Simulation summary

Crystal, Symmetry, System, Method, Remark, Result
Cu4SO, P-43m, -, MACE-MPA-0 (machine-learned potential), -, ω_max(Γ) of the simulation cell 461.1 cm^-1
Sn3GeTe4Se4, -, atomically thin sheet, GGA-PBEsol, doubtful, work function Φ 4.96 eV